K₂PtSeS [C2/c, #15]; DFT-HSE06 (remark: doubtful: it includes the strain energy of another functional's geometry); formation energy referenced to the Immm phases of K₂PtSe₂ and K₂PtS₂: 7.495 meV/atom